Calculated properties

Task: estimate the PBE0 result for ordered MoSe0.5Te1.5 (P3m1).
Answer: calculated energy gap 1.69 eV

Q: What does HSE06@PBE give for Ga3 S2 Se1 (C2/m) (-0.8% (010) biaxial strain)?
A: The calculated energy gap is 2.03 eV.

Q: What does hybrid DFT (HSE06) give for S1 Sn1 Te1 (F-43m) (constrained to the MoSTe lattice)?
A: The calculated energy gap is 0.00 eV.

Q: What does revTPSS give for Sc2BGe2 (I4/mmm)?
A: The calculated energy gap is 0.00 eV.

Q: What does HSE06@PBE give for CsPb2I5 (I4/mcm)?
A: The calculated energy gap is 2.63 eV.

Q: What does DFT (r2SCAN) give for C1 Ge4 Si3 Sn2 (Imm2) (+2% biaxial strain parallel to (001), zero out-of-plane strain)?
A: The calculated energy gap is 0.00 eV.

Q: What does DFT (PBE) give for Hf2 K1 O6 Sc1 (Amm2)?
A: The calculated energy gap is 3.41 eV.

When AgCl (Fm-3m) is measured, the band gap is 3.2 eV (298 K).
Q: What does MS2 give for rock-salt AgCl (Fm-3m)?
A: The calculated energy gap is 1.16 eV.